r2SCAN+rVV10 predicts that Cl₆InNaZn in P3̄1c, #163 has a Zn quadrupolar coupling constant CQ (absolute value) of 0.155 MHz, a highest ν_NQR(Zn) of 0.046 MHz, an electric field gradient (EFG) Vzz at indium nuclei of 1.02 ×10²¹ V/m², an EFG asymmetry parameter η at the In site of 0.00, an In quadrupolar coupling constant CQ (absolute value) of 19.1 MHz and a highest ν_NQR(In) of 3.18 MHz.

DFT (r2SCAN) predicts that TiNbC2 in R-3m has a Nb quadrupolar coupling constant CQ (absolute value) of 8.60 MHz, a highest ν_NQR(Nb) of 1.43 MHz and an electric field gradient (EFG) Vzz at carbon nuclei of 0.01 ×10²¹ V/m².